With PET-OMat-S (machine-learned potential), we obtain for beta-Ge3N4 (space group P63/m) (started as P63/m) a formation energy per atom of -0.10 eV per atom. Measurements on Ge3N4 (phase not stated) find a formation enthalpy of -67 kJ/mol (298 K).

With MACE-MPA-0 (machine-learned potential), we obtain for Mo2RuN3 (space group Cmc21) (remark: without LO-TO splitting) an ω_max(Γ) of 546 cm⁻¹.